RaVSi2O7 (space group I4/mmm)
functional: r2SCAN+U
mean spins with what they induce (V): 1 μB

α-MnC2O4·2H2O
functional: r2SCAN+U+rVV10
mean spins with what they induce (Mn): 5 μB